DFT results

formula; space group; functional; result
O3-NiO2; -; r2SCAN+U+rVV10; "mean force-constant self-term for Ni 613 N/m; mean force-constant self-term for O 285 N/m"
pharmacolite (CaHAsO4·2H2O); -; r2SCAN+rVV10; "mean force-constant self-term for Ca 133 N/m; mean force-constant self-term for H 250 N/m; mean force-constant self-term for As 819 N/m; mean force-constant self-term for O 380 N/m"
CrFeP; Pnma, no. 62; r2SCAN meta-GGA; "mean force-constant self-term for Cr 161 N/m; mean force-constant self-term for Fe 292 N/m; mean force-constant self-term for P 269 N/m"
ThNI; P4/nmm; r2SCAN+rVV10; "mean force-constant self-term for Th 267 N/m; mean force-constant self-term for N 195 N/m; mean force-constant self-term for I 48 N/m"
kononovite (FMgNaO4S); -; r2SCAN meta-GGA; "mean force-constant self-term for Na 52 N/m; mean force-constant self-term for Mg 191 N/m; mean force-constant self-term for S 1259 N/m; mean force-constant self-term for O 367 N/m; mean force-constant self-term for F 152 N/m"
B16Co5; Pmma, no. 51; r2SCAN meta-GGA; "mean force-constant self-term for Co 245 N/m; mean force-constant self-term for B 287 N/m"
AgScCr2O8·2H2O; P-1, no. 2; r2SCAN meta-GGA; "mean force-constant self-term for Ag 51 N/m; mean force-constant self-term for Sc 240 N/m; mean force-constant self-term for Cr 966 N/m; mean force-constant self-term for O 321 N/m; mean force-constant self-term for H 253 N/m"
GeSe2; Ibam, no. 72; r2SCAN+rVV10; "mean force-constant self-term for Ge 224 N/m; mean force-constant self-term for Se 125 N/m"
Mn3B7O13I; F-43c; r2SCAN+U; "mean force-constant self-term for Mn 133 N/m; mean force-constant self-term for B 512 N/m; mean force-constant self-term for O 410 N/m; mean force-constant self-term for I 64 N/m"
CuSe3SnY; P2_1/m, no. 11; r2SCAN meta-GGA; "mean force-constant self-term for Y 110 N/m; mean force-constant self-term for Cu 52 N/m; mean force-constant self-term for Sn 59 N/m; mean force-constant self-term for Se 94 N/m"
IrSc2; Fd-3m, no. 227; r2SCAN meta-GGA; "mean force-constant self-term for Sc 112 N/m; mean force-constant self-term for Ir 97 N/m"
PbRb2Te6Th2; C2/m, no. 12; r2SCAN+rVV10; "mean force-constant self-term for Rb 27 N/m; mean force-constant self-term for Pb 45 N/m; mean force-constant self-term for Th 137 N/m; mean force-constant self-term for Te 70 N/m"
O4SnTi; I4_1md, no. 109; r2SCAN meta-GGA; "mean force-constant self-term for Ti 275 N/m; mean force-constant self-term for Sn 415 N/m; mean force-constant self-term for O 219 N/m"
ordered Mg0.25Cd0.75S; P-43m, no. 215; r2SCAN+rVV10; "mean force-constant self-term for Mg 111 N/m; mean force-constant self-term for Cd 100 N/m; mean force-constant self-term for S 129 N/m"
ZrP2Se6; R3; r2SCAN+rVV10; "mean force-constant self-term for Zr 180 N/m; mean force-constant self-term for P 295 N/m; mean force-constant self-term for Se 123 N/m"
GaGeSe; R-3m, no. 166; r2SCAN+rVV10; "mean force-constant self-term for Ga 143 N/m; mean force-constant self-term for Ge 217 N/m; mean force-constant self-term for Se 116 N/m"
IrSnY; Pnma, no. 62; r2SCAN meta-GGA; "mean force-constant self-term for Y 99 N/m; mean force-constant self-term for Ir 129 N/m; mean force-constant self-term for Sn 158 N/m"
Cu2HgS2Se2Sn; C2, no. 5; r2SCAN meta-GGA; "mean force-constant self-term for Cu 57 N/m; mean force-constant self-term for Hg 63 N/m; mean force-constant self-term for Sn 181 N/m; mean force-constant self-term for Se 119 N/m; mean force-constant self-term for S 130 N/m"
Mg3Hf2ZrN6; C2/m; r2SCAN meta-GGA; "mean force-constant self-term for Mg 126 N/m; mean force-constant self-term for Hf 319 N/m; mean force-constant self-term for Zr 318 N/m; mean force-constant self-term for N 215 N/m"
CoAuS2; P63/mmc; r2SCAN meta-GGA; "mean force-constant self-term for Co 289 N/m; mean force-constant self-term for Au 112 N/m; mean force-constant self-term for S 229 N/m"
BiCrSe3; P2_1/m, no. 11; r2SCAN+rVV10; "mean force-constant self-term for Bi 120 N/m; mean force-constant self-term for Cr 138 N/m; mean force-constant self-term for Se 100 N/m"
O9Ti3V2; C2/c, no. 15; r2SCAN+U; "mean force-constant self-term for Ti 295 N/m; mean force-constant self-term for V 288 N/m; mean force-constant self-term for O 208 N/m"
La3In5S12; Ia-3d; r2SCAN+rVV10; "mean force-constant self-term for La 96 N/m; mean force-constant self-term for In 151 N/m; mean force-constant self-term for S 114 N/m"
thiospinel CuS4Zr2; -; r2SCAN meta-GGA; "mean force-constant self-term for Cu 75 N/m; mean force-constant self-term for Zr 144 N/m; mean force-constant self-term for S 141 N/m"
perovskite O3RuY; -; r2SCAN meta-GGA; "mean force-constant self-term for Y 197 N/m; mean force-constant self-term for Ru 419 N/m; mean force-constant self-term for O 202 N/m"
Ca9Sn3N2; P-3m1; r2SCAN meta-GGA; "mean force-constant self-term for Ca 79 N/m; mean force-constant self-term for Sn 54 N/m; mean force-constant self-term for N 127 N/m"
SrZn2Sb2; P-3m1; r2SCAN+rVV10; "mean force-constant self-term for Sr 63 N/m; mean force-constant self-term for Zn 62 N/m; mean force-constant self-term for Sb 112 N/m"
ordered Cd0.5Zn0.5O; P-4m2, no. 115; r2SCAN meta-GGA; "mean force-constant self-term for Cd 156 N/m; mean force-constant self-term for Zn 158 N/m; mean force-constant self-term for O 176 N/m"
Ga3LaO7Sr; Cmm2, no. 35; r2SCAN meta-GGA; "mean force-constant self-term for Sr 101 N/m; mean force-constant self-term for La 168 N/m; mean force-constant self-term for Ga 395 N/m; mean force-constant self-term for O 219 N/m"
AsBaCu; P6_3/mmc, no. 194; r2SCAN+rVV10; "mean force-constant self-term for Ba 69 N/m; mean force-constant self-term for Cu 63 N/m; mean force-constant self-term for As 100 N/m"
In2O6W; P4_2/mnm, no. 136; r2SCAN meta-GGA; "mean force-constant self-term for In 258 N/m; mean force-constant self-term for W 545 N/m; mean force-constant self-term for O 218 N/m"
Fe2O4Si olivine; -; r2SCAN+U; "mean force-constant self-term for Fe 156 N/m; mean force-constant self-term for Si 708 N/m; mean force-constant self-term for O 270 N/m"